Calculated properties

Compound & Symmetry & Case & Theory & Remark & Formation energy per atom [eV/atom] & observed \\
\hline
PtRh & R-3m & - & DFT (PBE) & doubtful: it includes the strain energy of another functional's geometry & 0.02 & - \\
NaRbF$_{2}$ & P4/mmm & - & DFT (PBEsol) & - & -2.55 & - \\
Mg3ZnO4 & Cmmm & - & DFT (PBEsol) & - & -2.47 & - \\
base-centered orthorhombic (BCO) TiNi & - & - & DFT-LDA & - & -0.43 & TiNi (CsCl type, Pm-3m): formation enthalpy = -15.9 kcal/mol (298 K) \\
WMoSeTe$_{3}$ & Pmm2 & - & rev-vdW-DF2 & - & -0.26 & - \\
GeSb2Se2Te2 & R3m & - & DFT-LDA & doubtful: it includes the strain energy of another functional's geometry & -0.11 & - \\
In$_{3}$AlPAs$_{2}$Sb & Pm & - & MACE-MPA-0 (machine-learned potential) & - & -0.25 & - \\
NbZr$_{2}$Hf$_{2}$C$_{3}$N$_{2}$ & Imm2 & - & DFT (r2SCAN) & - & -1.42 & - \\
SnTiSe$_{4}$ & P2/m & isolated sheet, 1 ML & r2SCAN+SOC & doubtful: it includes the strain energy of another functional's geometry & -0.78 & - \\
RbCs$_{3}$Br$_{2}$I$_{2}$ & I4mm & - & revPBE & - & -1.64 & - \\
InScYN$_{3}$ & I4mm & - & DFT (PBE) & - & -1.05 & - \\
Ge$_{4}$InBiSb$_{2}$Te$_{10}$ & Pm & - & DFT (r2SCAN) & doubtful: it includes the strain energy of another functional's geometry & -0.08 & - \\
SnZrHf$_{2}$Se$_{8}$ & - & isolated sheet & DFT (PBEsol) & - & -1.03 & - \\
AlSc$_{6}$YN$_{8}$ & Fm-3m & - & DFT (PBE) & - & -1.73 & - \\
WRu3 & P63/mmc & - & PET-OMAD-S (machine-learned potential) & - & -0.08 & - \\
Cu2TlTe2 & I4/mmm & - & DFT (PBEsol) & - & -0.12 & formation enthalpy = -92 kJ/mol (298 K, EMF) \\
WCa$_{2}$N$_{2}$ & C2/m & - & PET-MAD-S 1.6 (machine-learned potential) & - & -0.86 & - \\
HfZrGeTiO8 & P2 & - & DFT (r2SCAN) & doubtful: it includes the strain energy of another functional's geometry & -3.15 & - \\
Pb4S2SeTe & R3m & - & DFT (r2SCAN) & doubtful: it includes the strain energy of another functional's geometry & -0.63 & - \\
MoWSi$_{4}$ & C2/m & - & RPBE & doubtful: it includes the strain energy of another functional's geometry & -0.36 & - \\
AlB3P4 & P-43m & - & DFT (PBEsol) & - & -0.21 & - \\
Ge$_{3}$Si$_{3}$N$_{8}$ & R3 & - & DFT (PBE) & doubtful: it includes the strain energy of another functional's geometry & -0.45 & - \\
Si$_{4}$GeC$_{3}$ & P-43m & - & DFT (PBE) & doubtful: it includes the strain energy of another functional's geometry & 0.21 & - \\
Pt$_{2}$SnSe$_{6}$ & R-3 & - & PBE+D3(BJ) & - & -0.39 & - \\
6H-CdI2 & P-3m1 & - & PET-OMat-S+D3(BJ) (machine-learned potential) & - & -0.87 & CdI2 (phase not stated): formation enthalpy = -203 kJ/mol (298 K) \\
BiNaAsBr & R3m & isolated sheet, 1 ML & PBE+D3(BJ) & - & -0.52 & - \\
Al$_{3}$Ga$_{2}$P$_{2}$As$_{3}$ & Cm & - & RPBE+D3 & doubtful: it includes the strain energy of another functional's geometry & -0.48 & - \\
NbTaAl$_{2}$O$_{8}$ & Cm & - & DFT (PBEsol) & - & -2.99 & - \\
InB$_{2}$P$_{3}$ & Imm2 & - & PBEsol+D3(BJ) & doubtful: it includes the strain energy of another functional's geometry & -0.11 & - \\
osmium diselenide (OsSe$_{2}$) & Pnnm & - & DFT (PBEsol) & - & -0.23 & OsSe2 (Pa-3): formation enthalpy = -120.1 kJ/mol (298.15 K) \\
Pt$_{2}$Cu$_{3}$La & P6/mmm & - & DFT (PBE) & doubtful: it includes the strain energy of another functional's geometry & -0.50 & - \\
PtTiSi$_{2}$ & Pmn2$_{1}$ & - & DFT (r2SCAN) & - & -0.57 & - \\